DFT results

| Formula | Space group | Case | Method | Shortest B–Se separation, defect charge +3 [Å] | Shortest B–Se separation, defect charge +1 [Å] |
|---|---|---|---|---|---|
| rock-salt PbSe | Fm-3m | interstitial B | r2SCAN+rVV10 | 2.12 | 2.06 |